DFT results

* a-InGaZnO$_4$ (cooling rate 3 K/ps), Zn atom (bonded to 4 O; 3.22 Å from the defect) at interstitial H (charge -1; as H on metal; nearest metals Ga at 1.6 Å, In at 2.1 Å, Zn at 2.6 Å, Zn at 3.2 Å and Zn at 3.3 Å): r2SCAN (remark: not checked against measurements; a learned potential made the glass; usually not the lowest form at this charge; includes a lasting rearrangement of the glass; without the cell's charged background, about 0.2 eV higher per unit of positive charge; with the core hole its sign may differ) initial-state Zn 1s binding energy relative to the average for zinc in the defect-free film -0.48 eV, initial-state zinc 1s core-electron binding energy minus that of the same atom without the defect 0.15 eV
* non-crystalline In–Ga–Zn oxide with [In]:[Ga]:[Zn] = 1:1:4, Zn atom (bonded to 4 O; 2.42 Å from the defect) at interstitial H (charge +1; as a hydroxyl; nearest metals Zn at 2.3 Å, Zn at 2.4 Å, Zn at 2.5 Å, Zn at 2.6 Å and In at 2.7 Å): r2SCAN (remark: not checked against measurements; a learned potential made the glass; without the cell's charged background, about 0.2 eV higher per unit of positive charge; with the core hole its sign may differ) initial-state Zn 1s binding energy relative to the average for zinc in the defect-free film 0.05 eV, initial-state zinc 1s core-electron binding energy minus that of the same atom without the defect 0.45 eV
* amorphous In-Zn mixed oxide with a molar In-to-Zn ratio of 1:2, Zn atom (bonded to 4 O; 3.19 Å from the defect) at interstitial H (charge +1; as a hydroxyl; nearest metals Zn at 2.5 Å, In at 2.5 Å, In at 2.7 Å, In at 2.7 Å and In at 2.8 Å): r2SCAN (remark: not checked against measurements; a learned potential made the glass; without the cell's charged background, about 0.2 eV higher per unit of positive charge; with the core hole its sign may differ) initial-state Zn 1s binding energy relative to the average for zinc in the defect-free film 0.42 eV, initial-state zinc 1s core-electron binding energy minus that of the same atom without the defect 0.15 eV
* non-crystalline In–Ga–Zn oxide with [In]:[Ga]:[Zn] = 1:3:6, Zn atom (bonded to 3 O and 1 H; to 4 O without the defect; 1.85 Å from the defect) at an O vacancy holding two H (charge +2; as one H on metal and a hydroxyl; the missing O was bonded to 1 In, 1 Ga and 2 Zn; nearest metals Ga at 1.9 Å, Zn at 2.0 Å, Zn at 2.2 Å, In at 3.1 Å and Ga at 3.5 Å): r2SCAN (remark: not checked against measurements; a learned potential made the glass; without the cell's charged background, about 0.2 eV higher per unit of positive charge; with the core hole its sign may differ) initial-state Zn 1s binding energy relative to the average for zinc in the defect-free film 1.17 eV, initial-state zinc 1s core-electron binding energy minus that of the same atom without the defect 0.95 eV
* non-crystalline In–Ga–Zn oxide with [In]:[Ga]:[Zn] = 5:1:3, Zn atom (with a share of the trapped electrons; neighbours O at 2.03, 2.03 and 2.07 Å; nearest metal In at 2.62 Å; 2.39 Å from the defect) at interstitial H (charge -1; as a hydroxyl; nearest metals Zn at 2.4 Å, In at 2.6 Å, Zn at 2.6 Å, In at 2.7 Å and Zn at 2.9 Å): r2SCAN (remark: not checked against measurements; a learned potential made the glass; it may ionize in a larger cell; metals trap two of the electrons, and in HSE06 such forms are almost never as stable as charge +1; includes a lasting rearrangement of the glass; without the cell's charged background, about 0.2 eV higher per unit of positive charge; with the core hole its sign may differ) initial-state Zn 1s binding energy relative to the average for zinc in the defect-free film 0.72 eV, initial-state zinc 1s core-electron binding energy minus that of the same atom without the defect 0.74 eV
* amorphous In-Zn mixed oxide with a molar In-to-Zn ratio of 1:3, Zn atom (neighbours O at 1.95, 1.97 and 2.07 Å; H at 1.71 Å; nearest metal Zn at 2.94 Å; 1.71 Å from the defect) at an O vacancy holding two H (charge 0; as two H on metals; the missing O was bonded to 3 In and 1 Zn; nearest metals In at 2.1 Å, Zn at 2.1 Å, In at 2.2 Å, In at 2.6 Å and Zn at 2.9 Å): r2SCAN (remark: not checked against measurements; a learned potential made the glass; with the core hole its sign may differ) initial-state Zn 1s binding energy relative to the average for zinc in the defect-free film 0.44 eV, initial-state zinc 1s core-electron binding energy minus that of the same atom without the defect 0.28 eV
* amorphous In-Ga-Zn oxide (In:Ga:Zn = 2:1:3), Zn atom (bonded to 4 O; 3.72 Å from the defect) at an O vacancy holding one H (charge +1; as H on metal; the missing O was bonded to 2 In and 2 Zn; nearest metals In at 1.9 Å, Zn at 1.9 Å, In at 2.4 Å, Zn at 2.4 Å and Zn at 3.7 Å): r2SCAN (remark: not checked against measurements; a learned potential made the glass; without the cell's charged background, about 0.2 eV higher per unit of positive charge; with the core hole its sign may differ) initial-state Zn 1s binding energy relative to the average for zinc in the defect-free film 0.30 eV, initial-state zinc 1s core-electron binding energy minus that of the same atom without the defect 0.24 eV
* amorphous In-Zn oxide (In:Zn = 1:5), Zn atom (bonded to 4 O; 3.96 Å from the defect) at an O vacancy holding one H (charge -1; as H on metal; the missing O was bonded to 4 Zn; nearest metals Zn at 1.8 Å, Zn at 1.9 Å, Zn at 2.2 Å, Zn at 2.8 Å and Zn at 3.4 Å): r2SCAN (remark: not checked against measurements; a learned potential made the glass; it may ionize in a larger cell; metals trap two of the electrons, and in HSE06 such forms are almost never as stable as charge +1; without the cell's charged background, about 0.2 eV higher per unit of positive charge; with the core hole its sign may differ) initial-state Zn 1s binding energy relative to the average for zinc in the defect-free film -0.21 eV, initial-state zinc 1s core-electron binding energy minus that of the same atom without the defect 0.39 eV
* amorphous Ga-Zn mixed oxide with a molar Ga-to-Zn ratio of 2:1, Zn atom (bonded to 4 O; 2.50 Å from the defect) at interstitial H (charge +1; as a hydroxyl; nearest metals Ga at 2.4 Å, Zn at 2.5 Å, Zn at 2.5 Å, Ga at 2.7 Å and Ga at 2.8 Å): r2SCAN (remark: not checked against measurements; a learned potential made the glass; without the cell's charged background, about 0.2 eV higher per unit of positive charge; with the core hole its sign may differ) initial-state Zn 1s binding energy relative to the average for zinc in the defect-free film 0.28 eV, initial-state zinc 1s core-electron binding energy minus that of the same atom without the defect 0.53 eV
* non-crystalline In–Ga–Zn oxide with [In]:[Ga]:[Zn] = 5:1:6, Zn atom (bonded to 4 O; 2.59 Å from the defect) at an O vacancy holding one H (charge -1; as H on metal; the missing O was bonded to 2 In and 2 Zn; nearest metals Zn at 1.8 Å, In at 2.0 Å, Zn at 2.3 Å, In at 2.7 Å and In at 3.7 Å): r2SCAN (remark: not checked against measurements; a learned potential made the glass; it may ionize in a larger cell; metals trap two of the electrons, and in HSE06 such forms are almost never as stable as charge +1; without the cell's charged background, about 0.2 eV higher per unit of positive charge; with the core hole its sign may differ) initial-state Zn 1s binding energy relative to the average for zinc in the defect-free film -0.03 eV, initial-state zinc 1s core-electron binding energy minus that of the same atom without the defect 0.09 eV
* amorphous In-Ga-Zn oxide (In:Ga:Zn = 3:1:2), Zn atom (bonded to 4 O; 3.97 Å from the defect) at an O vacancy (charge 0; the missing O was bonded to 3 In and 1 Zn; nearest metals Zn at 1.5 Å, In at 2.0 Å, In at 2.4 Å, In at 2.7 Å and In at 3.4 Å): r2SCAN (remark: not checked against measurements; a learned potential made the glass; includes a lasting rearrangement of the glass; with the core hole its sign may differ) initial-state Zn 1s binding energy relative to the average for zinc in the defect-free film 0.11 eV, initial-state zinc 1s core-electron binding energy minus that of the same atom without the defect 0.11 eV
* non-crystalline In–Ga–Zn oxide with [In]:[Ga]:[Zn] = 1:3:2, Zn atom (bonded to 4 O; 3.45 Å from the defect) at interstitial H (charge -1; as a hydroxyl; nearest metals Ga at 2.4 Å, In at 2.7 Å, In at 2.8 Å, Ga at 3.1 Å and Zn at 3.4 Å): r2SCAN (remark: not checked against measurements; a learned potential made the glass; metals trap two of the electrons, and in HSE06 such forms are almost never as stable as charge +1; without the cell's charged background, about 0.2 eV higher per unit of positive charge; with the core hole its sign may differ) initial-state Zn 1s binding energy relative to the average for zinc in the defect-free film -0.08 eV, initial-state zinc 1s core-electron binding energy minus that of the same atom without the defect 0.23 eV
* non-crystalline In–Ga–Zn oxide with [In]:[Ga]:[Zn] = 1:1:2, Zn atom (bonded to 3 O and 1 H; to 4 O without the defect; 1.67 Å from the defect) at an O vacancy holding one H (charge -1; as H on metal; the missing O was bonded to 1 In and 2 Zn; nearest metals Zn at 1.9 Å, Zn at 2.3 Å, Zn at 2.9 Å, In at 2.9 Å and Zn at 3.3 Å): r2SCAN (remark: not checked against measurements; a learned potential made the glass; it may ionize in a larger cell; metals trap two of the electrons, and in HSE06 such forms are almost never as stable as charge +1; includes a lasting rearrangement of the glass; without the cell's charged background, about 0.2 eV higher per unit of positive charge; with the core hole its sign may differ) initial-state Zn 1s binding energy relative to the average for zinc in the defect-free film 0.56 eV, initial-state zinc 1s core-electron binding energy minus that of the same atom without the defect 0.64 eV
* amorphous Ga-Zn mixed oxide with a molar Ga-to-Zn ratio of 1:2, Zn atom (bonded to 4 O; 3.16 Å from the defect) at interstitial H (charge -1; as a hydroxyl; nearest metals Ga at 2.3 Å, Ga at 2.5 Å, Ga at 2.6 Å, Zn at 3.1 Å and Zn at 3.1 Å): r2SCAN (remark: not checked against measurements; a learned potential made the glass; metals trap two of the electrons, and in HSE06 such forms are almost never as stable as charge +1; without the cell's charged background, about 0.2 eV higher per unit of positive charge; with the core hole its sign may differ) initial-state Zn 1s binding energy relative to the average for zinc in the defect-free film 0.32 eV, initial-state zinc 1s core-electron binding energy minus that of the same atom without the defect -0.05 eV
* non-crystalline In–Ga–Zn oxide with [In]:[Ga]:[Zn] = 3:1:1, Zn atom (neighbours O at 1.92, 1.98 and 2.00 Å; H at 1.68 Å; nearest metal In at 2.79 Å; 1.68 Å from the defect) at interstitial H (charge -1; as H on metal; nearest metals Zn at 1.7 Å, In at 1.9 Å, Zn at 2.5 Å, Ga at 3.0 Å and In at 3.1 Å): r2SCAN (remark: not checked against measurements; a learned potential made the glass; usually not the lowest form at this charge; without the cell's charged background, about 0.2 eV higher per unit of positive charge; with the core hole its sign may differ) initial-state Zn 1s binding energy relative to the average for zinc in the defect-free film 0.50 eV, initial-state zinc 1s core-electron binding energy minus that of the same atom without the defect -0.07 eV
* non-crystalline In–Ga–Zn oxide with [In]:[Ga]:[Zn] = 2:1:2, Zn atom (bonded to 3 O; 2.88 Å from the defect) at an O vacancy (charge 0; the missing O was bonded to 1 In, 1 Ga and 1 Zn; nearest metals Zn at 1.7 Å, In at 1.8 Å, Ga at 2.4 Å, Zn at 2.9 Å and In at 3.2 Å): r2SCAN (remark: not checked against measurements; a learned potential made the glass; with the core hole its sign may differ) initial-state Zn 1s binding energy relative to the average for zinc in the defect-free film 0.21 eV, initial-state zinc 1s core-electron binding energy minus that of the same atom without the defect -0.05 eV
* non-crystalline In–Ga–Zn oxide with [In]:[Ga]:[Zn] = 1:2:1, Zn atom (bonded to 5 O; to 4 O without the defect; 3.86 Å from the defect) at an O vacancy holding two H (charge +2; as one H on metal and a hydroxyl; the missing O was bonded to 1 In, 2 Ga and 1 Zn; nearest metals Ga at 1.7 Å, Ga at 2.2 Å, In at 2.4 Å, Zn at 2.5 Å and Zn at 3.6 Å): r2SCAN (remark: not checked against measurements; a learned potential made the glass; without the cell's charged background, about 0.2 eV higher per unit of positive charge; with the core hole its sign may differ) initial-state Zn 1s binding energy relative to the average for zinc in the defect-free film -0.30 eV, initial-state zinc 1s core-electron binding energy minus that of the same atom without the defect -0.22 eV
* non-crystalline In–Ga–Zn oxide with [In]:[Ga]:[Zn] = 2:2:1, Zn atom (bonded to 4 O; to 5 O without the defect; 2.41 Å from the defect) at interstitial H (charge -1; as a hydroxyl; nearest metals Zn at 2.3 Å, Zn at 2.4 Å, Ga at 2.7 Å, Zn at 2.7 Å and Ga at 2.7 Å): r2SCAN (remark: not checked against measurements; a learned potential made the glass; the structure isn't a minimum in HSE06; metals trap two of the electrons, and in HSE06 such forms are almost never as stable as charge +1; without the cell's charged background, about 0.2 eV higher per unit of positive charge; with the core hole its sign may differ) initial-state Zn 1s binding energy relative to the average for zinc in the defect-free film -0.20 eV, initial-state zinc 1s core-electron binding energy minus that of the same atom without the defect -0.31 eV
* amorphous In-Ga-Zn oxide (In:Ga:Zn = 1:4:1), Zn atom (with a share of the trapped electrons; neighbours O at 1.94, 1.97 and 2.19 Å; nearest metal Ga at 2.37 Å; 2.88 Å from the defect) at interstitial H (charge -1; as a hydroxyl; nearest metals Ga at 2.4 Å, Ga at 2.4 Å, Ga at 2.4 Å, Ga at 2.5 Å and Ga at 2.8 Å): r2SCAN (remark: not checked against measurements; a learned potential made the glass; it may ionize in a larger cell; metals trap two of the electrons, and in HSE06 such forms are almost never as stable as charge +1; without the cell's charged background, about 0.2 eV higher per unit of positive charge; with the core hole its sign may differ) initial-state Zn 1s binding energy relative to the average for zinc in the defect-free film 0.21 eV, initial-state zinc 1s core-electron binding energy minus that of the same atom without the defect -0.01 eV
* amorphous In-Zn mixed oxide with a molar In-to-Zn ratio of 1:1, Zn atom (bonded to 4 O; 3.44 Å from the defect) at an O vacancy (charge 0; the missing O was bonded to 2 In and 1 Zn; nearest metals In at 1.7 Å, Zn at 1.7 Å, In at 1.8 Å, Zn at 3.4 Å and Zn at 3.5 Å): r2SCAN (remark: not checked against measurements; a learned potential made the glass; with the core hole its sign may differ) initial-state Zn 1s binding energy relative to the average for zinc in the defect-free film 0.12 eV, initial-state zinc 1s core-electron binding energy minus that of the same atom without the defect 0.07 eV
* amorphous In-Zn mixed oxide with a molar In-to-Zn ratio of 2:1, Zn atom (bonded to 4 O; 2.59 Å from the defect) at interstitial H (charge +1; as a hydroxyl; nearest metals In at 2.6 Å, Zn at 2.6 Å, In at 2.7 Å, In at 3.1 Å and In at 3.2 Å): r2SCAN (remark: not checked against measurements; a learned potential made the glass; includes a lasting rearrangement of the glass; without the cell's charged background, about 0.2 eV higher per unit of positive charge; with the core hole its sign may differ) initial-state Zn 1s binding energy relative to the average for zinc in the defect-free film 0.50 eV, initial-state zinc 1s core-electron binding energy minus that of the same atom without the defect 0.22 eV
* non-crystalline In–Ga–Zn oxide with [In]:[Ga]:[Zn] = 4:2:3, Zn atom (bonded to 4 O; 3.49 Å from the defect) at an O vacancy (charge 0; the missing O was bonded to 2 In and 2 Ga; nearest metals Ga at 1.5 Å, Ga at 1.9 Å, In at 2.4 Å, In at 2.5 Å and Zn at 3.5 Å): r2SCAN (remark: not checked against measurements; a learned potential made the glass; it may ionize in a larger cell; with the core hole its sign may differ) initial-state Zn 1s binding energy relative to the average for zinc in the defect-free film 0.07 eV, initial-state zinc 1s core-electron binding energy minus that of the same atom without the defect 0.12 eV